Simulation summary

Q: What does r²SCAN+rVV10 give for the band of the antisymmetric Si-Cl stretch of Cl bonded to Hf and Si (mixed with the antisymmetric Hf-O stretch of O bonded to three Hf and Si; one mode per cell) at the reacting site after the step O-H* + Si2Cl6 → O-Si(SiCl3)Cl2* + HCl (SiCl3 = trichlorosilyl) on hydroxylated m-HfO2(-111) (2.3 terminal OH and 2.3 μ-OH per nm²) (A_cell = 1.3 nm²) (remark: the product may have lower forms)?
A: The average interatomic distance in the bonds that stretch is 2.232 Å, the Cartesian force constant of the bonded pair projected onto the bond axis is 4.2 eV/Å² and the relative weight of the specified vibration in the band is 66 %.

Q: What does ωB97M-V/SMD//B3LYP-D4 with 12 explicit outer waters give for the reaction of aqueous Au(C3H4N2)(OH) with C3H3N2⁻ to form Au(C3H3N2)2⁻ and H2O (ligand, in any protonation state: imidazole) (remark: this method missed its lab check; the method's mean absolute error on like measurements is 2.5 log units)?
A: The common logarithm of the equilibrium binding constant at 25 °C is 9.6 and the standard reaction Gibbs energy at 25 °C is -54.7 kJ mol⁻¹.

Task: estimate the r²SCAN-D4 on a saddle from the learned potential OrbMol-v2 result for the gas-phase oxidative addition Ni(CO)3 + N2H4 → Ni(NH2)2(CO)3 (remark: not checked against measurements; DFT didn't confirm this saddle).
Answer: transition-state electronic energy relative to the separated reactants, triplet path 239.9 kJ mol⁻¹

Task: estimate the optB86b-vdW on r²SCAN geometries result for vacancy-assisted Rh migration in cubic CoSi2 (space group Fm-3m) (starting from Rh_Si + V_Si, lowest-energy pair with Rh moved to the Co site) (remark: the same calculation in r2SCAN missed its lab check; an upper bound; a lower path may be missing).
Answer: Q at fixed vacancy concentration 1.38 eV

Task: estimate the B3LYP-D4/C-PCM result for the first transition state in the aqueous cleavage of the Nb-N bond of NbO(OH)2-NHNbO(OH)2 (a cluster model of the oxidised surface of a nitride of Nb) by H2O2 (keeping its O-O bond) (3 further explicit waters, etchant at 1 mol/L, a path on which the metal first binds the new group; at this point: Nb-O forms).
Answer: abs(ν_imag) 46 cm⁻¹

Task: estimate the r²SCAN-D4/SMD//B3LYP-D4 result for Si-Si back-bond oxidation of edge Si(OH)F-Si on an H-saturated Si10 cluster mimicking a (100) silicon face, by H2O2 and HCl in water (3 additional explicit water molecules, 1 M preassociated etchant, stepwise oxidation) (remark: this method missed its lab check; in ωB97M-V/SMD it lies below a neighboring minimum, so is no barrier from that side).
Answer: ΔG(separated reactants → TS1) for Si-O formation with 2 H transfers at 25 °C 42.1 kJ mol⁻¹

Task: estimate the r²SCAN result for an ordered alloy with Re substituting for 1 of 16 Mo atoms in Mo (space group Im-3m) (charge-neutral Mo15Re cell with Pm-3m symmetry, uniaxial tensile loading along [100], all other stress components relaxed to zero).
Answer: true stress σ at a tensile strain of 13.8% 30.1 GPa and true stress σ at a tensile strain of 15% 28.7 GPa

Q: What does HSE06 ΔSCF on r²SCAN geometries give for a Zn atom (neighbours O at 1.88, 1.90 and 2.13 Å; H at 1.63 Å; nearest metal Zn at 2.78 Å; 1.63 Å from the defect) at an O vacancy holding one H (charge -1; as H on metal; the missing O was bonded to 1 In and 2 Zn; nearest metals Zn at 1.9 Å, Zn at 2.0 Å, In at 2.4 Å, In at 2.7 Å and Zn at 2.8 Å) in amorphous mixed oxide of indium, gallium and zinc in the atomic proportions 5:1:6 (remark: not checked against measurements; a learned potential made the glass; metals trap two of the electrons, and in HSE06 such forms are almost never as stable as charge +1; without the cell's charged background, about 0.2 eV higher per unit of positive charge)?
A: The EB(Zn 2p) − ⟨EB(Zn 2p, defect-free film)⟩ is 0.34 eV.

Task: estimate the GGA-PBEsol result for the band of the Si-O stretch of OH bonded to Al and Si (one mode per cell) at the reacting site before the step Al-O-H* + Hf(NMe2)4 → Al-O-Hf(NMe2)3* + HNMe2 (earlier: AlMe3 monomer binds at O-H and loses Me as CH4, then H2O replaces the grafted group's Me with OH, releasing CH4 (twice)) on SiO2(101) (α-cristobalite, 4.9 single silanols/nm²) (A_cell = 1.6 nm²) (remark: not checked against measurements; less sure, as it couples to atoms that were held).
Answer: infrared intensity I⊥ (per cell, field perpendicular to the surface plane) 17 km/mol

Task: estimate the GGA-PBEsol result for layered hexagonal (held flat) GaN with Mg on 8.33% of the cation sites and Si on 8.33% of the cation sites (clamped to the wurtzite phase's (0001) plane at 0% biaxial strain, one quasi-random Ga40Mg4Si4N48 cell) (remark: not checked against measurements).
Answer: unit-cell edge length a 3.176 Å and c 4.966 Å

Q: What does r²SCAN give for Mg diffusing along the Σ7 (321) grain boundary with symmetric tilt about [-111] in face-centred cubic Al (remark: this method missed its lab check; may depend on the cell's width)?
A: The change in diffusion activation energy from bulk to boundary (direction of lowest activation energy) is -0.20 eV and the Qgb,min − Q_bulk + E_seg is -0.59 eV.

Q: What does HSE06 (partly with r²SCAN force constants) + T-matrix and Boltzmann transport give for a Ti_C center in 4H-SiC (4H, Ti on the C(h) site, off-center (interstitial–vacancy-like), q = +1, 1 unpaired electron, 1×10²⁰ cm⁻³, no free-carrier scattering, direction-averaged) (remark: the same calculation in r2SCAN missed its lab check on dopants that give free carriers; leaves out scattering by the defect's spin or reorientation; from a small supercell, whose images affect the defect strongly)?
A: The κL (300 K, defect mass perturbation only) is 284 W m⁻¹ K⁻¹.